compound, symmetry, case, theory, remark, result
hexagonal K6ZnS4, P63mc, -, PBEsol, -, volume 28 Å³ per atom
ZrPtSi, F-43m, -, PBEsol, -, density 9.329 g/cm³; mean distance to the nearest neighbour 2.629 Å; lattice constant a 6.072 Å; mean distance from the Zr site to its 4 nearest neighbours 2.629 Å
trigonal Ag2PdSn, P3m1, on the lattice of Ag2CuSn, LDA, -, calculated band gap 0.0 eV
monoclinic HfMo2Cr, P2/m, -, SevenNet-0 (machine-learned potential), doubtful: it relaxed to a cell whose proportions differ from the given one's by over 8%, shear modulus (Hill average) 24.91 GPa; Young's modulus (Hill average) 71.29 GPa; Poisson's ratio (Hill average) 0.431; longitudinal speed of sound in a polycrystal 4.384 km/s; transverse speed of sound in a polycrystal 1.528 km/s; elastic Debye temperature 203.4 K
rhombohedral Co3Ag3Sn2, R3m, -, LDA, -, calculated band gap 0.0 eV
cubic Ag3Al, Fm-3m, -, LDA, -, lowest optical phonon at the zone centre (negative if imaginary) 121.0 cm⁻¹
L12 AuAg3, -, -, rSCAN, doubtful, density of states within about 0.2 eV of the Fermi level 0.256 states/eV per atom
tetragonal NaLaHf2O6, P4/mmm, -, SevenNet-0 (machine-learned potential), -, lowest optical phonon at the zone centre (negative if imaginary) -64.95 cm⁻¹
orthorhombic AgTlS, Pnma, -, PBEsol, doubtful: the gap is so narrow that the bands may be inverted, hole mass (harmonic mean over directions) 0.571 m_e
trigonal Co2Ni2SiGe, P3m1, -, PET-OMat-S (machine-learned potential), -, formation energy -0.3 eV per atom
tetragonal Fe2CoPd, P4/mmm, -, EAM (force field), without LO-TO splitting, highest zone-center phonon 283 cm⁻¹
trigonal GaYN2, P3m1, -, PET-OMAD-S (machine-learned potential), -, shear modulus (Hill average) 35.29 GPa; Young's modulus (Hill average) 97.13 GPa; elastic constant C11 184.7 GPa; elastic constant C12 100.2 GPa; elastic constant C13 107.0 GPa; elastic constant C33 178.3 GPa